MoZrSi4C6 (Pmm2), neutral Zr vacancy (V_Zr), vs. pure elements, 48 atoms/cell by PBEsol -> defect formation energy 3.20 eV
TbRh2Ge2 (I4/mmm) by HSE06 -> theoretical band gap 0.00 eV
AuPt2CaO6 (C2/m), N on the O site (N_O) (3-fold site), 1 out of 18 by r2SCAN -> substitution energy 2.05 eV
ordered Mg0.5Cd0.5Te0.25S0.75 (Cm) by r2SCAN -> mean electron mass 0.21 electron masses
Cu2GeO3 (Cc), (010) surface, 5.3 Å film by r²SCAN+D3(BJ) -> electron affinity 4.83 eV
InGaAsSb (P4mm), (110) surface, 16.1 Å film by HSE06 -> theoretical band gap 0.00 eV
Bi2Ba4O(100) surface (I4mm), 10.4 Å thin film by HSE06 (remark: doubtful: the cells may differ in a second way, such as a distortion that only some of them made, so their differences needn't come from the stated change) -> theoretical band gap 0.60 eV
CuNiSr2(11-20) surface (R3m), 8.3 Å thin film by r2SCAN -> work function 2.70 eV
Ni3Pt (R-3m) by HSE06 -> net moment 0.97 μB per atom [experiment: Ni0.75Pt0.25 (alloy): saturation moment per atom 0.44 μB]
ordered In0.5Ga0.5P0.5Sb0.5 (I2_12_12_1), S on the P site (S_P), 1 out of 8 by r2SCAN -> theoretical widest gap near the Fermi level 0.526 eV, theoretical gap between filled and empty levels 0.000 eV
Ni9Co3Fe2Mn2 (Pmm2), Pd on the Ni site (Pd_Ni) (site 9 of 9), 11.1% Pd doping by HSE06 -> density of states within about 0.4 eV of the Fermi level 0.319 states/eV per atom, spin polarisation near the Fermi level -25.83 %, net spin moment of the cell 25.55 μB, largest spin moment on one atom 3.868 μB
GaCuPt2 (P4/mmm), neutral Ga vacancy (V_Ga), simulation box of 32 atoms by r2SCAN -> mean outward shift of the defect site's first shell of neighbours -0.018 Å, largest shift of a host atom 0.095 Å
Sc3Pt4In (R-3m) by HSE12 -> density of states within about 0.4 eV of the Fermi level 0.376 states/eV per atom
Ba3Si2GeO9 (R-3m) by SCAN+rVV10 -> volume 12.1 Å³ per atom
Sc5Sb4Se (Immm) by LDA -> density of states within about 0.4 eV of the Fermi level 0.328 states/eV per atom
In2PdCa (Cmcm) by PBEsol -> bulk modulus 69 GPa
InCu3(100) surface (I4/mmm), 9.5 Å thin film by HSE06 -> density of states within about 0.2 eV of the Fermi level 0.261 states/eV per atom
ordered In0.5Al0.5As0.5Sb0.5(100) surface (Pmmn), 12.5 Å thin film by LDA (remark: doubtful: it includes the strain energy of another functional's geometry) -> surface energy 0.55 J/m²
ErS (Fm-3m) by HSE06 (remark: not the ground state) -> density of states within about 0.2 eV of the Fermi level 2.040 states/eV per atom, spin polarisation near the Fermi level -89.46 %, largest spin moment on one atom 2.560 μB
InAl2Cu4BS8 (C2) by r2SCAN -> onset of strong absorption (10 per μm) 2.759 eV, reflectance at 589 nm 24.72 %, refractive index at 589 nm 2.975, extinction coefficient at 589 nm 0.083, refractive index at 193 nm 2.613, extinction coefficient at 193 nm 1.607
Al4Ti7NaN4 (Pm), small pair separation by HSE06 -> density of states within about 0.4 eV of the Fermi level 0.353 states/eV per atom
CdAs2 (I4_122), Sr on the Cd site (Sr_Cd), 1 out of 16 by HSE06 -> lattice constant a 8.106 Å, lattice constant c 4.744 Å, mean distance from the doped site to its 4 nearest neighbours 2.987 Å, change in volume per atom 1.869 %
Pb2AlTi5(101) surface (I4/mcm), 4.6 Å thin film by WC -> density of states within about 0.2 eV of the Fermi level 1.466 states/eV per atom
ordered In0.5Ga0.5S (Cm), 2D form, 3 layers thick by HSE03 (remark: doubtful) -> electron affinity 3.38 eV